Relaxed structures from a DFT study of interstitial H near the interface of amorphous SiO2 on β-Ga2O3(010)

They can include metastable forms and reference structures, such as a clean host or a free molecule. Learned potentials proposed many of the starting structures, and made any amorphous part.

A periodic cell (Ga64HO176Si40, charge -1), relaxed in r2SCAN:
281
Lattice="12.2476 0 0 -2.7362 11.2917 0 0 0 24.9266" pbc="T T T"
O 1.245 3.115 0.12
O 8.761 5.13 0.315
O 9.967 2.735 0.415
Ga 9.797 6.732 0.446
Ga 6.76 5.122 0.538
O 7.673 10.505 0.529
Ga 4.142 0.879 0.613
Ga 0.241 4.549 0.591
O 6.143 1.371 0.781
O 5.292 4.177 0.76
O 4.619 7.041 0.787
O 8.424 8.067 0.758
O 3.993 9.609 0.797
O 1.135 6.121 0.871
O 2.232 0.691 0.985
O 0.502 8.802 0.96
Ga 5.587 10.362 0.991
Ga -2.134 11.215 1
Ga 2.892 6.443 1.216
O -1.497 6.8 2.018
O -0.703 4.12 2.172
Ga 0.421 7.463 2.203
O -2.207 9.784 2.174
O 1.842 11.027 2.174
O 0.005 1.185 2.297
O 7.856 3.248 2.316
Ga 4.482 3.862 2.292
O 6.959 5.915 2.28
O 6.355 8.944 2.347
Ga 2.939 9.58 2.262
Ga 7.143 1.552 2.357
O 3.786 2.161 2.354
Ga 9.764 3.409 2.388
Ga 5.684 7.221 2.405
O 8.374 0.181 2.501
Ga 1.887 1.776 2.459
O 3.175 5.154 2.486
O 2.433 7.743 2.494
Ga 8.288 9.103 2.488
Ga 4.338 0.78 3.726
O 9.234 4.806 3.714
Ga 9.861 6.551 3.661
Ga -1.058 9.931 3.706
Ga 11.253 0.898 3.794
O 10.015 2.252 3.82
Ga 0.291 4.283 3.752
Ga 7.247 4.569 3.765
O 0.885 6.03 3.814
O 8.633 7.905 3.847
O 0.051 8.485 3.779
O 2.302 0.398 3.861
O 6.163 1.388 3.871
O 1.557 2.966 3.851
O 5.424 4.01 3.884
O 4.742 6.932 3.919
O 3.949 9.617 3.885
O 7.854 10.443 3.872
Ga 2.889 6.335 4.01
Ga 5.764 10.202 3.962
H 1.999 10.753 4.547
O -1.459 6.611 5.226
O -0.026 1.111 5.348
O -0.692 3.996 5.282
O 7.025 5.714 5.34
Ga 0.358 7.257 5.334
O -1.962 9.73 5.316
Ga 7.112 1.439 5.435
Ga 1.828 1.685 5.376
O 3.81 1.923 5.363
O 7.752 3.188 5.351
Ga 9.721 3.423 5.366
Ga 4.408 3.71 5.421
O 3.186 5.091 5.435
Ga 5.785 7.069 5.438
O 2.329 7.598 5.404
O 6.382 8.846 5.369
Ga 8.438 9.125 5.394
Ga 2.775 9.459 5.397
O 8.352 0.085 5.45
O 1.287 10.098 6.4
O 9.971 2.172 6.817
O 1.598 2.894 6.845
Ga 0.325 4.185 6.801
O 9.238 4.72 6.816
Ga 9.866 6.512 6.827
O 8.634 7.878 6.826
Ga -0.762 9.857 6.796
Ga 11.239 0.849 6.878
O 6.04 1.112 6.919
Ga 7.238 4.502 6.857
O 0.937 5.904 6.892
O -0.202 8.12 6.917
O 3.943 9.572 6.879
Ga 5.799 10.106 6.894
O 7.872 10.392 6.874
O 2.229 0.446 6.952
O 5.392 3.89 6.976
Ga 2.909 6.252 6.961
O 4.782 6.853 6.957
Ga 4.211 0.554 7.11
Ga 1.78 1.705 8.343
O 7.718 3.058 8.328
Ga 9.727 3.307 8.317
O -0.677 3.889 8.311
Ga 8.435 9.095 8.311
O -1.961 9.669 8.323
O 8.318 0.038 8.402
O -0.035 1.031 8.431
O 7.094 5.668 8.393
O 2.311 7.586 8.402
O 6.363 8.812 8.374
Ga 2.885 9.373 8.394
Ga 7.024 1.337 8.478
O 3.767 1.981 8.532
O 3.17 5.084 8.474
O -1.502 6.494 8.452
Ga 5.831 7.011 8.489
Ga 0.321 7.153 8.458
Ga 4.444 3.759 8.609
O 1.712 10.742 8.768
O 8.556 7.813 9.748
Ga 0.268 4.173 9.834
O 9.296 4.534 9.758
Ga 5.803 10.103 9.817
O 10.043 2.083 9.858
O 1.468 2.797 9.853
Ga 7.342 4.344 9.876
O 0.899 5.881 9.932
Ga 2.894 6.318 9.946
Ga 9.684 6.356 9.919
O 3.952 9.589 9.92
Ga -1.072 9.722 9.918
O 7.839 10.344 9.866
O 2.234 0.216 10.046
Ga 11.241 0.75 9.967
O 6.043 1.242 10.046
O 4.786 6.908 9.985
O -0.111 8.192 10.042
O 5.499 4.124 10.097
Ga 4.226 0.647 10.181
Ga 1.74 1.649 11.3
O 7.842 3.148 11.293
Ga 9.716 3.226 11.304
O 2.369 7.579 11.304
Ga 8.139 8.771 11.276
O -0.652 3.822 11.426
O 3.47 5.115 11.364
O 7.224 5.747 11.381
Ga 5.302 5.773 11.353
O 9.917 9.591 11.396
O 8.199 0.125 11.468
O 3.59 1.875 11.506
O 6.303 9.136 11.479
Ga 3.073 9.228 11.516
O 0.028 0.838 11.641
Ga 7.043 1.563 11.569
Ga 0.573 7.179 11.633
O 9.829 6.107 11.728
O 1.621 10.433 11.805
Ga 3.436 3.553 12.176
Si 8.387 6.252 12.488
Si 5.568 10.166 12.544
Si -2.252 10.771 12.503
O 1.635 3.19 12.569
O -0.016 8.523 12.736
Si 0.285 4.154 12.775
O 0.572 5.707 12.769
O 8.151 7.797 12.82
O 9.802 2.325 12.895
O 4.143 9.579 12.938
O -0.712 11.085 12.899
O 5.944 1.532 12.988
Si 0.552 9.981 12.986
O 5.112 6.301 13.122
O 4.628 3.777 13.701
O 9.053 10.433 13.729
O 8.432 5.33 13.814
O 6.441 10.624 13.804
O -0.4 3.488 14.076
Si 5.739 2.545 14.174
Si 10.518 2.576 14.298
Si 4.57 5.413 14.307
O 1.087 10.03 14.517
O 7.082 3.264 14.616
Si 7.785 10.879 14.649
O 3.017 5.544 14.79
O 10.782 1.135 15.017
Si 8.279 4.269 15.011
O 9.599 3.425 15.316
O 5.044 1.82 15.416
O 5.538 5.466 15.572
O 1.304 7.515 15.584
Si 1.26 9.135 15.849
Si 2.334 6.334 16.047
O 7.682 9.949 15.953
O 7.933 4.986 16.412
O 7.074 7.423 16.437
O 2.663 9.561 16.524
O 5.175 9.231 16.56
Si 6.637 5.901 16.671
O 3.593 7.099 16.742
Si 6.742 8.95 16.796
Si 4.625 2.015 16.946
O 3.107 1.482 17.048
O 0.138 9.497 16.961
O 1.631 5.269 17.08
Si 3.814 8.65 17.176
O 4.701 3.576 17.393
O 5.582 1.184 17.953
O 6.098 5.615 18.176
O 0.816 1.887 18.295
O 10.534 2.142 18.369
O 6.946 9.131 18.371
Si 2.335 1.395 18.462
O 7.98 2.017 18.504
O 8.797 10.97 18.466
Si 1.092 5.47 18.622
Si -0.017 9.682 18.564
Si 5.267 4.341 18.723
O -0.52 5.381 18.719
O 3.711 8.625 18.798
Si 11.741 1.226 18.91
O 1.589 6.967 18.933
O -1.177 8.658 18.998
O -0.461 11.171 18.968
Si 6.521 1.74 19.154
Si 9.269 2.676 19.217
O 9.403 4.279 19.34
O 1.329 9.444 19.432
Si 7.847 9.99 19.361
O 3.112 2.337 19.509
O 6.07 3.24 19.601
Si 2.358 8.208 19.603
O 4.089 4.819 19.711
O 1.605 4.441 19.776
Si 10.576 5.267 19.856
O 9.839 6.667 20.1
Si 10.132 8.234 20.223
O 8.719 8.974 20.231
Si 2.987 3.759 20.287
O 6.463 0.703 20.377
O 6.932 10.85 20.373
O 11.679 1.194 20.546
O 9.272 2.122 20.74
O 2.651 7.792 21.12
Si 10.193 0.87 21.199
O -0.961 4.864 21.271
O -1.413 8.638 21.616
Si 5.756 0.367 21.807
O 4.256 0.955 21.782
O 3.216 3.416 21.849
O 3.204 10.083 22.106
Si 2.858 8.562 22.526
O 10.102 0.625 22.74
Si 3.451 2.014 22.74
Si 11.149 4.235 22.743
O -0.207 2.892 22.825
O 6.577 1.169 22.936
O 9.567 3.86 22.92
O 1.934 1.446 22.952
Si -1.89 8.721 23.145
O 4.101 7.748 23.23
O 8.814 9.309 23.325
O 1.521 8.403 23.424
Si 0.793 2.116 23.843
O 10.312 7.254 23.763
O -0.876 9.698 23.93
O 6.401 6.284 24.046
O -0.802 5.037 24.117
O 4.109 2.215 24.169
Si 5.313 7.44 24.23
O 7.534 3.131 24.321
O 6.238 8.827 24.296
O 1.518 10.78 24.345
Si 7.056 1.56 24.385
Si 9.031 3.731 24.415
Si 0.699 9.431 24.436
O -0.121 0.887 24.491
Ga 10.233 0.959 24.485
Si 7.825 9.109 24.564
O 8.371 0.638 24.768

A periodic cell (Ga64HO176Si40, net moment 1 μB), relaxed in r2SCAN:
281
Lattice="12.2476 0 0 -2.7362 11.2917 0 0 0 24.9266" pbc="T T T"
O 1.188 3.12 0.104
O 8.744 5.129 0.335
O 9.949 2.717 0.433
Ga 4.059 1.18 0.502
Ga 6.73 5.156 0.538
Ga 9.789 6.716 0.499
O 7.716 10.533 0.537
Ga 0.131 4.512 0.611
O 6.082 1.337 0.805
O 5.341 4.116 0.822
O 8.419 8.069 0.781
O 3.983 9.703 0.787
Ga 2.832 6.193 0.946
O 4.743 7.138 0.858
O 2.235 0.653 1.026
O 0.92 6.081 1.016
Ga 5.623 10.358 0.988
Ga -2.178 11.234 0.988
O 0.519 8.935 1.083
O -1.547 6.822 2.093
H 1.015 10.255 2.061
O -0.757 4.067 2.22
Ga 0.418 7.439 2.221
O -2.22 9.803 2.196
O 0.011 1.184 2.315
O 3.832 2.057 2.309
Ga 4.461 3.829 2.317
O 6.992 5.887 2.317
Ga 3.086 9.325 2.269
Ga 7.081 1.514 2.386
O 7.837 3.19 2.397
Ga 9.737 3.355 2.418
Ga 5.722 7.207 2.426
O 2.453 7.592 2.433
O 6.373 8.963 2.382
O 8.372 0.193 2.504
Ga 1.894 1.747 2.487
O 3.111 5.058 2.461
Ga 8.301 9.069 2.501
O 1.778 10.65 2.549
Ga 9.863 6.532 3.73
Ga -1.113 9.894 3.741
Ga 11.254 0.882 3.801
Ga 0.287 4.282 3.755
Ga 7.242 4.55 3.77
O 9.243 4.778 3.781
O 0.04 8.484 3.799
O 2.3 0.362 3.889
O 6.096 1.211 3.899
O 10.005 2.211 3.861
O 1.557 2.946 3.86
O 5.424 3.939 3.901
O 0.867 6.025 3.891
Ga 2.874 6.288 3.92
O 4.747 6.889 3.923
O 8.606 7.876 3.879
O 4.018 9.588 3.877
Ga 5.828 10.217 3.948
O 7.854 10.431 3.896
Ga 4.286 0.639 3.959
O -0.686 3.999 5.3
O -1.461 6.703 5.318
O -2.053 9.689 5.331
O -0.023 1.07 5.361
Ga 7.117 1.412 5.431
Ga 1.795 1.693 5.378
O 3.77 1.959 5.382
O 7.74 3.154 5.357
Ga 9.719 3.412 5.366
Ga 4.397 3.735 5.431
O 3.155 5.087 5.426
O 7.021 5.677 5.36
Ga 5.779 7.027 5.442
Ga 0.38 7.308 5.358
O 2.369 7.594 5.398
O 6.36 8.817 5.391
Ga 8.356 9.073 5.408
Ga 2.985 9.35 5.38
O 1.747 10.707 5.449
O 8.343 0.05 5.464
O 9.969 2.163 6.827
Ga 0.334 4.21 6.811
O 9.227 4.687 6.828
Ga 9.776 6.465 6.844
O 2.301 0.328 6.908
Ga 11.21 0.831 6.877
O 6.085 1.165 6.937
O 1.569 2.857 6.859
Ga 7.222 4.454 6.87
O 0.905 5.966 6.9
O 8.575 7.853 6.857
O 0.139 8.446 6.913
O 3.965 9.53 6.933
Ga -1.04 9.839 6.872
Ga 5.815 10.097 6.923
O 7.846 10.37 6.897
Ga 4.274 0.575 6.983
O 5.374 3.881 6.989
Ga 2.922 6.234 6.954
O 4.783 6.826 6.968
Ga 1.797 1.644 8.324
O 7.739 3.054 8.34
Ga 9.746 3.298 8.329
O -0.669 3.916 8.315
O 8.32 0.015 8.429
O -0.008 0.959 8.4
O 7.106 5.646 8.394
O -1.488 6.602 8.4
Ga 0.358 7.202 8.438
O 2.352 7.547 8.424
O 6.334 8.788 8.41
Ga 8.342 9.044 8.359
O -2.053 9.596 8.397
Ga 7.055 1.339 8.488
O 3.77 1.932 8.492
O 3.146 5.038 8.462
Ga 5.831 6.973 8.503
Ga 2.955 9.307 8.465
O 1.718 10.672 8.524
Ga 4.438 3.73 8.622
O 10.086 2.062 9.841
O 1.452 2.734 9.832
Ga 0.287 4.144 9.845
O 9.33 4.535 9.761
O 8.524 7.766 9.776
Ga 7.368 4.336 9.886
O 0.895 5.864 9.932
Ga 9.728 6.358 9.905
Ga 5.803 10.109 9.87
O 7.823 10.322 9.89
O 2.263 0.153 9.986
Ga 4.213 0.596 10.047
Ga 11.268 0.714 9.952
O 6.025 1.161 10.017
Ga 2.891 6.26 9.96
O 4.785 6.86 9.992
O -0.068 8.184 10.038
O 3.951 9.577 9.981
Ga -1.081 9.668 9.958
O 5.519 4.08 10.09
O 7.865 3.077 11.246
Ga 1.762 1.602 11.286
Ga 9.737 3.166 11.311
O 3.478 5.042 11.342
O 2.386 7.528 11.323
Ga 8.127 8.725 11.314
O 3.605 1.829 11.431
O -0.638 3.786 11.432
Ga 5.307 5.725 11.362
O 7.24 5.693 11.398
O 9.913 9.544 11.409
O 8.178 0.098 11.494
O 6.299 9.118 11.515
O 0.052 0.791 11.613
Ga 7.001 1.528 11.559
Ga 3.076 9.176 11.578
O 9.863 6.133 11.713
Ga 0.591 7.131 11.655
O 1.621 10.382 11.776
Ga 3.458 3.484 12.171
Si 8.42 6.217 12.488
Si -2.25 10.736 12.507
O 1.651 3.131 12.559
Si 5.564 10.147 12.585
O -0.006 8.49 12.735
Si 0.306 4.103 12.783
O 0.602 5.654 12.776
O 8.142 7.749 12.847
O 9.826 2.275 12.9
O -0.703 11.054 12.871
O 5.908 1.522 12.974
O 4.145 9.552 12.987
Si 0.565 9.951 12.98
O 5.08 6.266 13.112
O 4.606 3.744 13.71
O 9.049 10.404 13.726
O 8.506 5.275 13.792
O 6.443 10.614 13.833
O -0.382 3.444 14.083
Si 5.738 2.526 14.177
Si 10.534 2.534 14.309
Si 4.547 5.388 14.311
O 1.102 10.031 14.508
O 7.092 3.252 14.568
Si 7.795 10.848 14.674
O 3.007 5.539 14.818
O 10.81 1.101 15.035
Si 8.296 4.234 15
O 9.602 3.373 15.321
O 5.079 1.79 15.428
O 5.54 5.434 15.552
O 1.326 7.544 15.573
Si 1.289 9.157 15.859
O 7.698 9.914 15.969
Si 2.333 6.357 16.065
O 7.935 4.961 16.388
O 7.064 7.396 16.39
O 2.699 9.572 16.532
Si 6.639 5.877 16.648
O 5.213 9.237 16.678
O 3.598 7.107 16.767
Si 6.78 8.909 16.834
Si 4.614 2.009 16.944
O 3.087 1.49 17.009
O 0.169 9.517 16.974
O 1.579 5.332 17.097
Si 3.825 8.653 17.227
O 4.693 3.575 17.361
O 5.544 1.188 17.983
O 0.773 1.91 18.233
O 6.097 5.608 18.153
Si 2.29 1.418 18.412
O 10.493 2.217 18.355
O 7.092 9.013 18.401
O 8.739 11.024 18.405
O 7.93 2.088 18.508
Si 1.021 5.541 18.629
Si -0.004 9.718 18.577
Si 5.227 4.359 18.693
O -0.591 5.469 18.732
O 3.693 8.623 18.847
Si 11.693 1.273 18.864
O -0.493 11.203 18.943
O 1.546 7.018 18.984
O -1.139 8.677 19.038
Si 6.482 1.779 19.169
Si 9.229 2.733 19.215
O 9.34 4.338 19.353
Si 7.876 10.019 19.358
O 3.053 2.379 19.454
O 1.339 9.512 19.459
O 5.989 3.266 19.618
O 4.013 4.868 19.621
Si 2.332 8.248 19.658
O 1.518 4.476 19.753
Si 10.501 5.34 19.866
O 9.772 6.747 20.121
Si 2.919 3.81 20.208
Si 10.163 8.295 20.274
O 8.82 9.155 20.317
O 6.892 10.872 20.315
O 6.461 0.751 20.403
O 11.644 1.213 20.503
O 9.247 2.147 20.728
Si 10.161 0.88 21.161
O 2.604 7.853 21.188
O -1.052 4.913 21.285
O -1.347 8.61 21.677
Si 5.739 0.42 21.819
O 4.23 1 21.779
O 3.153 3.479 21.769
O 3.185 10.146 22.15
Si 2.88 8.62 22.587
O 10.084 0.61 22.706
Si 3.4 2.104 22.651
Si 11.068 4.225 22.727
O -0.25 2.904 22.78
O 1.915 1.487 22.933
O 9.496 3.807 22.92
O 6.521 1.229 22.971
Si -1.815 8.742 23.205
O 4.147 7.832 23.257
O 8.879 9.307 23.363
O 1.567 8.52 23.539
Si 0.751 2.146 23.805
O 10.441 7.312 23.896
O 6.407 6.301 24.037
O -0.828 9.774 23.972
O 4.057 2.407 24.071
O -0.92 4.982 24.134
Si 5.337 7.476 24.278
O 6.274 8.874 24.309
Ga 10.212 0.965 24.446
Si 7.034 1.554 24.421
O 7.514 3.12 24.4
Si 9.012 3.726 24.44
O -0.133 0.903 24.467
Si 0.729 9.537 24.523
O 1.539 10.902 24.532
Si 7.86 9.125 24.578
O 8.352 0.629 24.77

A periodic cell (Ga64HO176Si40, charge -1), relaxed in r2SCAN:
281
Lattice="12.2476 0 0 -2.7362 11.2917 0 0 0 24.9266" pbc="T T T"
O 1.176 3.085 0.223
O 8.702 5.06 0.33
Ga 2.859 5.637 0.351
O 9.935 2.677 0.463
Ga 6.727 5.25 0.519
Ga 9.802 6.628 0.451
O 7.935 10.518 0.602
Ga 4.09 0.911 0.672
Ga 0.113 4.499 0.689
O 3.837 9.6 0.698
O 6.122 1.256 0.801
O 5.495 4.043 0.822
O 4.781 7.13 0.818
O 8.446 8.029 0.783
O 2.176 0.616 1.007
O 0.792 8.792 0.982
Ga 5.43 10.258 1.046
Ga -2.252 11.214 1.003
O 0.979 6.009 1.077
Ga 2.481 9.372 1.838
O -1.546 6.792 2.048
O -2.204 9.788 2.222
O -0.028 1.2 2.307
O 3.775 2.128 2.33
Ga 4.476 3.852 2.255
O -0.807 4.05 2.264
O 6.992 5.926 2.322
Ga 0.507 7.345 2.26
O 1.793 10.979 2.327
Ga 7.04 1.506 2.397
Ga 1.867 1.791 2.412
O 7.829 3.17 2.421
Ga 9.706 3.329 2.435
O 3.175 5.107 2.364
Ga 5.695 7.216 2.372
O 6.352 8.987 2.375
O 8.307 0.154 2.511
Ga 8.307 9.074 2.48
O 2.362 7.765 2.713
Ga 7.236 4.569 3.743
Ga 9.863 6.55 3.695
Ga -1.079 9.928 3.72
Ga 11.262 0.902 3.812
O 1.519 2.954 3.84
Ga 0.253 4.277 3.776
O 9.225 4.792 3.788
Ga 2.858 6.275 3.79
O -0.021 8.458 3.784
H 4.205 8.563 3.803
O 2.272 0.403 3.888
Ga 4.277 0.676 3.858
O 6.1 1.262 3.942
O 9.974 2.196 3.891
O 5.425 3.987 3.873
O 0.853 6.004 3.919
O 4.729 7.039 3.915
O 8.595 7.887 3.874
O 7.857 10.448 3.9
O 4.045 9.534 3.951
Ga 5.879 10.273 3.968
Ga 1.791 1.713 5.337
O -0.717 4.004 5.322
O -1.476 6.706 5.306
Ga 0.368 7.327 5.345
O -2.051 9.718 5.321
O -0.035 1.095 5.378
Ga 7.117 1.449 5.448
O 3.766 1.986 5.381
O 7.733 3.187 5.383
Ga 9.696 3.431 5.371
Ga 4.388 3.764 5.387
O 3.172 5.141 5.37
O 7.011 5.701 5.35
Ga 5.792 7.054 5.437
O 6.37 8.845 5.404
Ga 8.374 9.089 5.397
Ga 2.895 9.37 5.427
O 1.711 10.743 5.396
O 8.339 0.078 5.483
O 2.341 7.614 5.476
O 9.944 2.178 6.842
O 1.56 2.884 6.836
Ga 0.317 4.23 6.816
O 9.213 4.709 6.846
Ga 9.773 6.483 6.834
O 2.289 0.356 6.911
Ga 4.254 0.627 6.923
Ga 11.192 0.853 6.881
O 6.073 1.185 6.942
Ga 7.206 4.481 6.859
O 0.883 5.981 6.913
Ga 2.905 6.28 6.902
O 8.573 7.874 6.858
O 0.112 8.467 6.912
O 3.939 9.569 6.946
Ga -1.055 9.869 6.863
Ga 5.8 10.111 6.925
O 7.84 10.39 6.907
O 5.359 3.912 6.964
O 4.78 6.862 6.955
Ga 1.777 1.682 8.295
Ga 9.728 3.321 8.329
O -0.683 3.928 8.325
O 8.309 0.033 8.437
O -0.022 0.988 8.406
O 7.719 3.073 8.351
O 3.135 5.085 8.432
O 7.087 5.665 8.394
O -1.502 6.619 8.403
Ga 0.344 7.227 8.426
O 2.331 7.583 8.439
O 6.323 8.811 8.416
Ga 8.335 9.068 8.352
O -2.063 9.626 8.398
Ga 7.043 1.355 8.488
O 3.754 1.977 8.48
Ga 5.816 6.996 8.493
Ga 2.932 9.344 8.478
O 1.704 10.718 8.495
Ga 4.423 3.776 8.59
O 10.067 2.08 9.849
O 1.451 2.757 9.823
Ga 0.279 4.163 9.846
O 9.311 4.552 9.768
O 8.512 7.788 9.776
Ga 7.343 4.351 9.88
O 0.88 5.884 9.94
Ga 2.877 6.297 9.936
Ga 9.712 6.376 9.903
Ga 5.786 10.125 9.872
O 7.811 10.344 9.901
O 2.261 0.173 9.99
Ga 4.194 0.664 9.982
Ga 11.254 0.737 9.954
O 6.014 1.183 10.017
O 4.772 6.892 9.984
O -0.077 8.205 10.034
O 3.93 9.607 9.996
Ga -1.084 9.691 9.952
O 5.493 4.105 10.078
Ga 1.762 1.619 11.272
O 7.841 3.101 11.255
Ga 9.717 3.197 11.307
O 3.46 5.071 11.328
O 2.379 7.541 11.329
Ga 8.116 8.752 11.308
O 3.606 1.847 11.421
O -0.644 3.798 11.433
O 7.213 5.714 11.396
Ga 5.283 5.757 11.353
O 9.904 9.565 11.404
O 8.164 0.118 11.502
O 6.286 9.138 11.519
O 0.052 0.814 11.614
Ga 6.984 1.545 11.561
Ga 0.583 7.137 11.645
Ga 3.057 9.193 11.593
O 9.837 6.136 11.716
O 1.602 10.367 11.818
Ga 3.459 3.508 12.145
Si 8.393 6.234 12.484
Si -2.257 10.755 12.504
O 1.654 3.145 12.551
Si 5.55 10.165 12.589
O -0.049 8.473 12.735
Si 0.307 4.113 12.778
O 0.598 5.665 12.778
O 8.129 7.769 12.841
O 9.811 2.309 12.9
O -0.714 11.051 12.889
O 5.906 1.531 12.988
O 4.137 9.564 12.998
Si 0.537 9.928 12.993
O 5.054 6.305 13.105
O 4.624 3.777 13.681
O 9.03 10.427 13.716
O 8.459 5.294 13.794
O 6.428 10.633 13.839
O -0.376 3.451 14.08
Si 5.725 2.547 14.178
Si 10.528 2.561 14.304
Si 4.546 5.411 14.302
O 1.06 9.982 14.526
O 7.086 3.246 14.601
Si 7.785 10.874 14.669
O 3.006 5.523 14.82
O 10.795 1.126 15.03
Si 8.283 4.25 15.005
O 9.606 3.412 15.316
O 5.018 1.842 15.422
O 5.553 5.47 15.537
O 1.301 7.496 15.624
Si 1.27 9.118 15.875
O 7.702 9.944 15.97
Si 2.335 6.316 16.086
O 7.93 4.975 16.397
O 7.096 7.42 16.414
O 2.693 9.547 16.505
Si 6.641 5.904 16.65
O 5.205 9.221 16.598
O 3.608 7.085 16.752
Si 6.773 8.937 16.82
Si 4.605 2.049 16.955
O 0.176 9.511 17.001
O 3.088 1.517 17.07
O 1.631 5.256 17.122
Si 3.832 8.638 17.187
O 4.685 3.612 17.386
O 5.576 1.222 17.95
O 6.09 5.643 18.152
O 0.819 1.903 18.36
O 10.538 2.176 18.401
O 7.013 9.095 18.391
Si 2.344 1.422 18.501
O 7.977 2.052 18.498
O 8.788 11.002 18.488
Si 0.018 9.702 18.606
Si 5.255 4.379 18.716
Si 1.086 5.478 18.664
O -0.524 5.386 18.772
O 3.72 8.62 18.804
O 1.582 6.984 18.934
Si 11.732 1.25 18.955
O -1.157 8.693 19.03
O -0.418 11.196 19.001
Si 6.517 1.783 19.15
Si 9.26 2.698 19.237
O 9.39 4.299 19.378
Si 7.859 10.006 19.389
O 3.129 2.377 19.529
O 1.356 9.447 19.479
O 6.069 3.285 19.588
Si 2.378 8.198 19.627
O 4.085 4.861 19.708
O 1.606 4.467 19.828
Si 10.553 5.3 19.896
O 9.812 6.708 20.078
Si 10.148 8.261 20.25
Si 3.002 3.796 20.318
O 8.759 9.044 20.29
O 6.451 0.758 20.379
O 6.908 10.852 20.38
O 11.647 1.203 20.589
O 9.236 2.12 20.749
O 2.705 7.733 21.122
Si 10.152 0.872 21.224
O -1.024 4.94 21.34
O -1.376 8.608 21.65
Si 5.739 0.369 21.793
O 4.256 0.995 21.814
O 3.254 3.454 21.873
O 3.144 10.073 21.992
Si 2.921 8.558 22.501
O 10.049 0.639 22.766
Si 3.46 2.059 22.775
O -0.16 2.989 22.837
Si 11.098 4.261 22.794
O 9.541 3.796 22.946
O 6.587 1.045 22.974
O 1.938 1.503 22.975
O 4.234 7.896 23.197
Si -1.886 8.649 23.171
O 8.847 9.298 23.342
O 1.565 8.424 23.38
O 10.233 7.175 23.743
Si 0.783 2.158 23.863
O 6.475 6.391 24.001
O -0.848 9.548 24.026
O 4.092 2.237 24.219
O -0.937 5.005 24.222
O 7.549 2.978 24.32
Si 5.363 7.528 24.28
Si 7.069 1.432 24.419
Si 8.992 3.655 24.441
O 6.284 8.96 24.414
Si 0.754 9.416 24.405
O 1.498 10.808 24.392
O -0.132 0.923 24.451
Ga 10.223 0.915 24.523
Si 7.897 9.128 24.619
O 8.382 0.498 24.824
